When Sn3GeS6 (P21/m) is calculated with r2SCAN+rVV10, the electron band mass is 1.10 m₀.

We ran r2SCAN meta-GGA on CsTaCl2F4 (P42/mcm) and found that its electron band mass is 16.00 m₀.

We ran r2SCAN+rVV10 on Rb3HoSc2Te6 (C2/m) and found that its electron band mass is 0.64 m₀.

We ran r2SCAN+rVV10 on C21H30AgF6Sb (R3) and found that its electron band mass is 3.50 m₀.

When RbHg3F7 (C2/m) is calculated with r2SCAN meta-GGA, the electron band mass is 0.44 m₀.

We ran r2SCAN+U+rVV10 on FeSn2(BO3)2 (C2/m) and found that its electron band mass is 0.47 m₀.

When C12H30I4N2 (C2/m) is calculated with r2SCAN+rVV10, the electron band mass is 8.80 m₀.

We ran r2SCAN+rVV10 on ErTmAg2Te4 (Cmm2) and found that its electron band mass is 0.52 m₀.

We ran r2SCAN meta-GGA on CuSbOSe (Pmc21) and found that its electron band mass is 0.58 m₀.

When C12H26Br2N2O2 (P-1) is calculated with r2SCAN+rVV10, the electron band mass is 1.40 m₀.

When SrGaBrCl2 (P2_1/m) is calculated with r2SCAN+rVV10, the electron band mass is 1.10 m₀.

When CaMgGeCl6 (P4_2nm) is calculated with r2SCAN+rVV10, the electron band mass is 0.75 m₀.

When C4H6F4O2 (P2_1/c) is calculated with r2SCAN+rVV10, the electron band mass is 1.00 m₀.

We ran r2SCAN+rVV10 on CsAu3Se2 (P-3m1) and found that its electron band mass is 0.35 m₀.

We ran r2SCAN+U on MgVF5 (C2/c) and found that its electron band mass is 31.00 m₀.

We ran r2SCAN meta-GGA on Ba2Ru3O9(OH) (P2_12_12_1) and found that its electron band mass is 1.80 m₀.

When K4AuBr3 (Cmmm) is calculated with r2SCAN+rVV10, the electron band mass is 0.66 m₀.

We ran r2SCAN+U on Tl2NiSnO6 (C2) and found that its electron band mass is 0.20 m₀.

When BaUON2 (P4/mmm) is calculated with r2SCAN meta-GGA, the electron band mass is 14.00 m₀.

We ran r2SCAN+U+rVV10 on CoTc2O8 (P-3m1) and found that its electron band mass is 7.10 m₀.

We ran r2SCAN+rVV10 on Cs2Pb2NpS6 (C2/m) and found that its electron band mass is 6.60 m₀.

When FrI2F (P4/mmm) is calculated with r2SCAN+rVV10, the electron band mass is 0.33 m₀.

We ran r2SCAN+rVV10 on C6H8Be2F6N4 (C2/c) and found that its electron band mass is 5.30 m₀.

We ran r2SCAN+rVV10 on C17H11N5O2 (P-1) and found that its electron band mass is 5.60 m₀.

When KPbRhO4 (Imma) is calculated with r2SCAN meta-GGA, the electron band mass is 0.64 m₀.

We ran r2SCAN+rVV10 on HoYCBr2 (P3m1) and found that its electron band mass is 0.50 m₀.

When Rb2Tl2PdO6 (C2/m) is calculated with r2SCAN meta-GGA, the electron band mass is 0.56 m₀.

When VSiF6 (R-3) is calculated with r2SCAN+U, the electron band mass is 4.20 m₀.

We ran r2SCAN+rVV10 on C10H14Cu2N4O8 (P-1) and found that its electron band mass is 37.00 m₀.

When Fr2KCrCl6 (Fm-3m) is calculated with r2SCAN+U+rVV10, the electron band mass is 2.30 m₀.

We ran r2SCAN+rVV10 on Rb2KSbSe4 (I-42m) and found that its electron band mass is 0.79 m₀.

We ran r2SCAN+rVV10 on Ba2SrBi2 (P-3m1) and found that its electron band mass is 0.37 m₀.